First-principles data

Task: estimate the PBE result for monoclinic B4N3P (Cm).
Answer: conduction-band effective mass 0.44 m_0

Q: What does PBEsol+D3(BJ) give for Ga4Se3S (P3m1) (+2% uniaxial strain along [1-100])?
A: The conduction-band effective mass is 0.11 m_0.

Q: What does rev-vdW-DF2 give for CrAlO2Cl2 (Pmm2) (+3% uniaxial strain along [010])?
A: The conduction-band effective mass is 1.17 m_0.

Q: What does LDA give for monoclinic InGa2Al3P6 (Pm) (remark: doubtful)?
A: The conduction-band effective mass is 0.40 m_0.

Task: estimate the PBE result for rhombohedral Sn3PtS7Se (R3m) (remark: doubtful).
Answer: conduction-band effective mass 0.52 m_0

Task: estimate the PBE result for tetragonal SrPbTi2O6 (P4/mmm) (biaxial ε∥ = +2.25%, (001) plane).
Answer: conduction-band effective mass 0.68 m_0

Q: What does PBEsol give for monoclinic HfZrTi2O8 (Cm) (remark: doubtful)?
A: The conduction-band effective mass is 2.25 m_0.

Q: What does PBEsol give for tetragonal La2ScInO6 (P4/mmm)?
A: The conduction-band effective mass is 0.70 m_0.